Calculated properties

Fe3Co2Pt4Ni (space group Pmm2), (110) surface, 6.4 Å film | MACE-MPA-0 (machine-learned potential) | surface energy: 1.76 J/m²
Ti5Ni4P4 (space group P-1) | BLYP | density of states within about 0.4 eV of the Fermi level: 0.703 states/eV per atom
Ca2MnBr6, neutral Br vacancy (next to 3 Ca) in a sheet, 27-atom cell | MS1 (remark: doubtful) | ionization potential: 3.18 eV
Te4O9 (space group #148), substitutional Pd on the Te site (Pd(Te)) (6-fold site), 1/8 substitution | r2SCAN meta-GGA (remark: doubtful: it includes the strain energy of another functional's geometry) | substitution energy: 5.21 eV
HfZr2NbN4 (space group #160), (11-20) surface, 4.8 Å thick layer | TM (remark: doubtful: it includes the strain energy of another functional's geometry) | surface energy: 2.97 J/m²
Ba2PtSi (space group #38), substitutional Rb on the Ba site (Rb(Ba)) (next to 6 Ba, 3 Pt and 4 Si), 1/16 substitution | r²SCAN+SOC | density of states within about 0.4 eV of the Fermi level: 0.543 states/eV per atom
CaYPd4Ga2 (space group #187), neutral Y-on-Ga antisite (Y(Ga)), 32-atom supercell, referenced to the pure elements | DFT (PBEsol) | defect formation energy: 0.70 eV
Cu2CdSiS2Se2 (space group #5), substitutional Hg on the Cd site (Hg(Cd)), 1/4 substitution | DFT (PBEsol) | substitution energy: 0.77 eV
Ca2ScBiO6 (space group #14), (010) surface, 11.5 Å thick layer | HSE06 hybrid DFT | theoretical band gap: 2.85 eV
InAl4AsSb4 (space group #160), (11-20) surface, 4.3 Å thick layer | HSE06 hybrid DFT | ionization potential: 5.60 eV
Hf2CN (space group #129), (100) surface, 6.4 Å thick layer | PET-OMAD-S (machine-learned potential) | surface energy: 3.29 J/m²
Ru2Co3, (100) slab, ~11 Å thick ({211} of the parent cubic lattice) | r2SCAN meta-GGA (remark: doubtful) | work function: 4.75 eV
BaMgPt2In (space group #119), substitutional Ge on the In site (Ge(In)), 1/5 substitution | r²SCAN+SOC | density of states within about 0.4 eV of the Fermi level: 0.465 states/eV per atom
Ti4RhCo (space group #123), (101) surface, 11.4 Å thick layer | DFT (PBEsol) (remark: doubtful: the cell isn't fully relaxed) | density of states within about 0.2 eV of the Fermi level: 0.932 states/eV per atom | largest spin moment on one atom: 0.000 μB
TiTa8 (space group I4/mmm), (100) surface, 4.9 Å film | HSEsol (remark: doubtful: it includes the strain energy of another functional's geometry) | surface energy: 2.77 J/m²
inverse trirutile Cr2WO6 (space group P42/mnm), (100) surface, 6.8 Å film | PBEsol+DMFT (remark: not the ground state) | largest lasting moment of a d shell in the paramagnet: 2.886 μB | largest instantaneous moment of a d shell: 3.034 μB